Y2OS2 (P21/c), O(i), in the growth that favours it most / r2SCAN with HSE06 band edges / formation energy with Fermi level at valence band top (charge +2) 0.94 eV / formation energy with Fermi level at valence band top (charge +1) 1.49 eV / formation energy with Fermi level at valence band top (charge 0) 1.81 eV / formation energy with Fermi level at valence band top (charge -1) 4.22 eV / formation energy with Fermi level at valence band top (charge -2) 5.41 eV
HfSe3 (Cmcm), (110) surface, ending in Se over Se and Hf, from the bulk band edges / r2SCAN+rVV10 / electron affinity 4.77 eV
(103)-oriented Ca2SnSe3 surface (Immm), outermost layer Ca2SnSe3, subsurface Ca2SnSe3 / r2SCAN+rVV10 / calculated gap at face 1.44 eV
B1 AlN, Si(N) / r2SCAN with HSE06 band edges (remark: further charges may be stable) / emission width at 300 K (electron capture at charge 0) 0.64 eV
wurtzite CdSe, F(Se) / HSE06 hybrid DFT / transition level above valence band (+1/0) 1.57 eV / transition level below conduction band (+1/0) 0.02 eV
CaMnF6 (R-3), (01-12) surface, ending in F over 2 F / r2SCAN+U / outer atoms move out from slab middle (F) 0.01 Å
Ca4Ag3Bi (R-3m) / r2SCAN meta-GGA / energy of formation -0.48 eV/atom
(110)-oriented Zr4Cr4Si7 surface (I4/mmm), outermost layer 0.5 Si (out of 3 Si), subsurface half a plane of Cr, 2.5 Si (out of 3 Si) and 2 Si / r2SCAN meta-GGA / work function 4.64 eV
ErMoO4Cl (C2/m), Va(Cl) / r2SCAN with HSE06 band edges (remark: further charges may be stable) / emission width at 300 K (hole capture at charge 0) 0.74 eV
BaIn2O4 (P21/m), Va(O), site 2e at 0.64 0.25 0.07 / r2SCAN with HSE06 band edges (remark: further charges may be stable) / emission width at 300 K (hole capture at charge +1) 0.56 eV
Ca2Ga0.214Al1.786O5 (Ima2), random alloy / r2SCAN meta-GGA / mean nearest neighbour distances (Ga–O) 1.96 Å / mean nearest neighbour distances (Al–O) 1.87 Å
(010)-oriented La3SnN2 surface (Pmmn), outermost layer N, subsurface La and, on the other side, outermost layer LaSn, subsurface N / r2SCAN+rVV10 / mean surface energy 0.93 J/m² / mean tensile surface stress averaged over directions 0.7 N/m